Calculated properties

Mg2PN3 (space group Cmc21), Co substituting for P, 8.33% Co by DFT-HSE06 → unit-cell parameter a 9.719 Å, lattice constant b 5.653 Å, unit-cell edge length c 4.721 Å, average of the 4 shortest interatomic distances from the doping site 1.741 Å, change in average atomic volume 0.571 %
potassium ferrite (KFeO2) (space group I-42d, #122), Pb atom occupying a Fe lattice site, 1 in every 8 substituted by OFR2 (remark: doubtful: it includes the strain energy of another functional's geometry) → substitution energy 2.09 eV
tin ditelluride (SnTe2) (space group R-3m, #166), free-standing 2D crystal, 1-layer-thick film by HSE06+D3(BJ) → E_vac − EF 5.14 eV
Ti2W2Co3PtSi8 (space group C2/m) by DFT-r2SCAN → mass per unit volume 8.162 g/cc, average nearest-neighbor distance 2.388 Å, unit-cell parameter a 10.00 Å, lattice constant b 6.045 Å, unit-cell edge length c 8.710 Å, cell angle beta (conventional cell) 125.0 °
vanadium pentoxide (V2O5) (space group P21/c, #14), free-standing 2D crystal, 2-layer by r2SCAN+D3(BJ) → cleavage energy Ecl 0.37 J m⁻²
CaHSBr (space group P63mc, #186) by DFT-r2SCAN → formation energy from the elements -1.58 eV/atom
perovskite YGaO3(100) slab, 5.5 Å thick film by HISS → E_vac − E_VBM 7.30 eV
Ag5Al, (10-10) thin film, t_film ≈ 9 Å, surface ∥ parent {11-20}_hex, Au replacing the outermost Ag by DFT-r2SCAN → density of states within about 0.2 eV of the Fermi energy 0.323 states/eV per atom
BaBi2O6(10-11) slab (space group P-31m, #162), 14.8 Å thick film by r2SCAN+rVV10 → surface energy 0.82 J m⁻²
Ir3Co4 (space group P-1, #2) by DFT-PBEsol → volume per atom 11.9 Å³ per atom
V5GaAl2, (100) thin film, thickness ≈ 9 Å, indexed as {110} in the underlying tetragonal cell, Mg substituted for the outermost Al by DFT-r2SCAN → E_vac − EF 4.24 eV
Cd3ZnS3Se (space group Cm, #8) by Stillinger-Weber (force field) → volume per atom 24.2 Å³ per atom
tungsten diarsenide (WAs2) (space group C2/m, #12), (010) surface plane, 9.9 Å thick film by DFT-HSE06 → computed band-gap energy 0.00 eV
CaRu4Ge6(001) slab (space group I-42m, #121), 9.1 Å thick film by DFT-PBEsol → surface energy 1.71 J m⁻²
MgYNi2Ga2(11-20) slab (space group P-3m1, #164), 6.2 Å thick film by DFT-PBEsol → surface energy 1.51 J m⁻²
Te2O3F2 (space group P-1, #2), free-standing 2D crystal, 2-layer by DFT (LDA) → EA 4.00 eV
4H-silver(11-20) slab, 5.7 Å thick film by EAM (force field) → surface energy 1.07 J m⁻²; vs lab value: Ag (Fm-3m): mean surface energy = 1.14 J/m² (crystal-vapour)
Rb2LiInF6 (space group Fm-3m), Ca substituting for Rb, 1 in 8 by r2SCAN+D3(BJ) → total spin magnetic moment of the cell 1 μB, largest single-site spin moment (m_max) 0.207 μB
K2TiWN4 (space group I-4, #82), neutral vacancy on the K sublattice (site 1 of 2), 40 atoms per supercell by DFT-r2SCAN → mean outward NN displacement Δr around the defect 0.057 Å, maximum atomic displacement in the host lattice 0.502 Å
WReSSe3 (space group Pmn21, #31), free-standing 2D crystal, 2-layer by r2SCAN+rVV10+SOC (remark: doubtful: the cells may differ in a second way, such as a distortion that only some of them made, so their differences needn't come from the stated change) → density of states within about 0.2 eV of the Fermi energy 0.450 states/eV per atom
Ti3Ni4 (space group R-3, #148), Fe atom occupying a Ni lattice site (8-fold site), 1 in every 16 substituted by DFT-HSE06 → density of states within about 0.4 eV of the Fermi energy 0.490 states/eV per atom
Hf2Pt2InSb (space group I-42d), (110) surface, 8.9 Å film by PET-OMat-S+D3(BJ) (machine-learned potential) → surface energy 2.02 J m⁻²
Y3SeS2 (space group P-3m1, #164) by r2SCAN+SOC → density of states within about 0.4 eV of the Fermi energy 0.467 states/eV per atom
GaAlBAs3(100) slab (space group Imm2, #44), 9.4 Å thick film by DFT-HSE06 → computed band-gap energy 0.51 eV